According to r2SCAN+D3(BJ), AgInGeSe4 [I-4] (+1% uniaxial strain along [001]) has a strain energy of 0.229 meV per atom and an applied uniaxial stress (σ > 0 for tension) of 0.286 GPa. At the r2SCAN level, Cs2AgRhCl6 [P-3m1] (under biaxial strain of +2% in the (10-10) plane) shows a strain energy of 1.686 meV per atom and an average in-plane stress (tensile positive) of 0.439 GPa. At the SG4 level, HgTe [F-43m] ([111] axis strained uniaxially by +2%) shows a strain energy of 2.223 meV per atom and an applied uniaxial stress (σ > 0 for tension) of 1.063 GPa. According to MACE-MPA-0 (machine-learned potential), PdNiO2 [R-3m] (under biaxial strain of -0.5% in the (0001) plane) has a strain energy of 0.293 meV per atom and an average in-plane stress (tensile positive) of -0.805 GPa. According to r2SCAN+D3(BJ), RbKAlF5 [Pmmm] (+4.5% shear strain between [010] and [100]) has a strain energy of 1.820 meV per atom and a σ_shear of 0.782 GPa. According to vdW-DF-cx, Mg3NSb [Pm-3m] (under biaxial strain of +1.6% in the (001) plane, other dimensions fixed) has a strain energy of 5.217 meV per atom and an average in-plane stress (tensile positive) of 2.925 GPa. According to PBEsol, InGa4P3As2 [R3m] (+1% uniaxial strain along [11-20]) has a strain energy of 0.768 meV per atom and an applied uniaxial stress (σ > 0 for tension) of 1.106 GPa. According to SevenNet-0 (machine-learned potential), A15 V3Ir [Pm-3n] (-1.5% uniaxial strain along [001]) has a strain energy of 0.390 meV per atom and an applied uniaxial stress (σ > 0 for tension) of -0.652 GPa. At the r2SCAN+D3(BJ) level, GaS [R3m] (under biaxial strain of +3% in the (0001) plane) shows a strain energy of 16.51 meV per atom and an average in-plane stress (tensile positive) of 4.023 GPa. At the vdW-DF-cx level, KAgF2 [P63/mmc] (-1.5% biaxial strain in the (11-20) plane) shows a strain energy of 1.310 meV per atom and an average in-plane stress (tensile positive) of -0.862 GPa. At the PBEsol+U+D3(BJ)-ATM level, zinc-blende ZnS [F-43m] ([001] axis strained uniaxially by +1%) shows a strain energy of 0.342 meV per atom and an applied uniaxial stress (σ > 0 for tension) of 0.582 GPa. At the TPSS level, β-Sn [I41/amd] (-2.4% uniaxial strain along [100]) (remark: doubtful) shows a strain energy of -1.556 meV per atom.